First-principles data

DFT-LDA gives zinc-blende GeSi(110) (film thickness: 9.9 Å, termination: H) a surface energy referenced to the bulk and molecular H₂ of 0.190 J/m^2.

GGA-PBE gives CuPt-ordered AsIn₂P(11-20) (space group R3m, no. 160) (6.4 Å thick layer) an electron affinity χ of 4.44 eV.